Simulation summary

Q: What does PBEsol give for a (112̄0)-oriented trigonal TaNbN surface (space group P3m1) (6.2 Å thin film)?
A: The surface energy is 2.99 J/m2.

Task: estimate the PBEsol result for N substituting for O in Ba2ZnMoO6 (space group Fm-3m) (1 in 24).
Answer: largest spin moment on one atom 0.242 μB

Q: What does r2SCAN+D4 give for a sheet of Sb4Se3Te3 (space group C2/m) (2 layers)?
A: The electron effective mass is 0.11 m_e.

Task: estimate the PBE result for the (11-20) surface of L11 PtPd (space group R-3m) (9.8 Å film).
Answer: density of states within about 0.2 eV of the Fermi level 2.006 states/eV per atom